First-principles data

polar orthorhombic HfO<sub>2</sub> in Pca2<sub>1</sub>, #29, Y–H defect pair (Y<sub>Hf</sub>–H<sub>i</sub>), C1-symmetric defect with net charge +1; r²SCAN; H-O bond distance at the defect site: 0.972 Å; d(H···O) from the defect H to the closest acceptor it faces: 1.984 Å; total magnetic moment (spin contribution): 1 μB
alpha-quartz GeO2 in P3121, interstitial H, charge +1, C1 symmetry; r²SCAN; H-O bond distance at the defect site: 0.994 Å; d(H···O) from the defect H to the closest acceptor it faces: 1.999 Å; total magnetic moment (spin contribution): 0 μB
C-type Sc<sub>2</sub>O<sub>3</sub>, vacancy–H defect pair (V<sub>Sc</sub>–H<sub>i</sub>), C1-symmetric defect with net charge 0; PBEsol at r2SCAN's lattice; H-O bond distance at the defect site: 1.000 Å; d(H···O) from the defect H to the closest acceptor it faces: 1.913 Å; d(O–O) at the defect: 1.492 Å
wurtzite BeO, vacancy–H defect pair (V<sub>Be</sub>–H<sub>i</sub>), Cs geometry, charge q = -1; RPBE at r2SCAN's lattice; H-O bond distance at the defect site: 1.004 Å; d(H···O) from the defect H to the closest acceptor it faces: 2.069 Å